[r²SCAN] Mo2Hf [Fd-3m, No. 227]: spectral reflectance R(λ) at 450 nm = 63 %, spectral reflectance R(λ) at 550 nm = 65 %, spectral reflectance R(λ) at 633 nm = 64 %, spectral reflectance R(λ) at 650 nm = 64 %
[r2SCAN+U] Mn2EuCa3O8 [P4mm, No. 99]: density of electronic states at ε_F = 0.41 per eV per atom
[r2SCAN+rVV10] C12H8FeN4S2 [C2/c, No. 15], recoil-free γ-ray resonance absorption by iron-57: isomer shift at Fe nuclei relative to bcc Fe = 0.40 mm/s, quadrupole splitting (QS) at the Fe site = 1.01 mm/s, electric field gradient V_zz at Fe = 6.03 ×10²¹ V/m², asymmetry parameter η of the Fe EFG tensor = 0.19
[r²SCAN] Cs2C2 [P-62m]: nearest-neighbour spacing d(C–C) = 1.26 Å, distance between the nearest cesium and carbon atoms = 3.26 Å
[r2SCAN+rVV10] C3H19NNa2O12P2 [P-1, No. 2]: formation energy per atom = -1.14 eV/atom
[r²SCAN] Ni9WSb2 [P4/mmm, No. 123]: mean atoms-in-molecules (AIM) basin volume for W = 13.5 Å³, mean atoms-in-molecules (AIM) basin volume for Ni = 11.2 Å³, mean atoms-in-molecules (AIM) basin volume for Sb = 16.6 Å³
[r2SCAN+rVV10] Sn2CuAgTe4 [Fmm2, No. 42]: density of electronic states at ε_F = 0.21 per eV per atom
[r²SCAN] AuNiLa [P2_1/c, No. 14]: width of the hyperbolic region = 0.00 eV, average imaginary part of the interband relative permittivity (800–2500 nm) = 35